Simulation summary

| Formula | Space group | System | Method | Remark | Result |
|---|---|---|---|---|---|
| SnRu2La5 | Fmmm | zirconium substitutional on lanthanum (Zr_La) (4-fold site), site fraction 1/20 | DFT (PBEsol) | - | density of states within about 0.4 eV of the Fermi level 0.935 states/eV per atom |
| SnPtCa | P-62m | (10-10) surface plane, 19.1-Å-thick slab | HSE12s | doubtful: it includes the strain energy of another functional's geometry | surface energy 0.95 J/m2 |
| ZrCs2Cl4Br2 | C2/m | - | r2SCAN meta-GGA | - | formation energy -2.23 eV/atom |
| TiYGe | I4/mmm | (100) surface plane, 6.0-Å-thick slab | HSE12 | - | density of states within about 0.2 eV of the Fermi level 0.269 states/eV per atom; spin polarisation near the Fermi level 20.95 %; largest spin moment on one atom 1.718 μB |
| HfK2H2F4 | Amm2 | - | GW (G₀W₀@HSE06) | - | theoretical band gap 6.84 eV |
| Cu5Pt4Ge | P-1 | neutral platinum vacancy (V_Pt) (next to 8 Cu, 1 Ge and 3 Pt), 30-atom simulation cell | r2SCAN meta-GGA | - | mean outward shift of the defect site's first shell of neighbours -0.058 Å; largest shift of a host atom 0.171 Å |
| PtPdCu2 | Fm-3m | (110) surface, 6.3 Å film | DFT (PBEsol) | - | surface energy 1.85 J/m2 |
| Zr2TiCu | - | (110) film, about 11 Å thick, with Ag for the outermost Cu | optB88-vdW | - | density of states within about 0.2 eV of the Fermi level 1.120 states/eV per atom |
| ZnBaO2 | Pnma | (100) surface plane, 9.0-Å-thick slab | DFT (PBEsol) | - | ionization energy 3.16 eV |
| beta-Co | - | (111) surface plane, 14.0-Å-thick slab | DFT-LDA | - | net magnetic moment 1.58 μB/atom |
| Al4Cu2Fe | I4/mmm | (101) surface plane, 3.8-Å-thick slab | WC | - | density of states within about 0.2 eV of the Fermi level 0.548 states/eV per atom |
| rock-salt ScN | Fm-3m | - | DFT (PBEsol) | - | density of states within about 0.4 eV of the Fermi level 0.041 states/eV per atom |
| Hf2IrGa3 | R-3m | - | PET-OMat-S (machine-learned potential) | - | volume 16.8 Å³/atom |
| Ta3Si2 | P4/mbm | - | DFT (PBEsol) | - | elastic Debye temperature 408.5 K |
| Ga2PSb | P3m1 | (11-20) surface, 6.1 Å film | DFT (PBEsol) | - | ionization energy 5.07 eV |
| K3Ag3As2 | R-3m | - | HSE06 hybrid DFT | - | shear modulus (Hill average) 10.41 GPa; Young's modulus (Hill average) 27.21 GPa; elastic constant C11 40.59 GPa; elastic constant C12 11.40 GPa; elastic constant C13 15.78 GPa; elastic constant C33 45.88 GPa |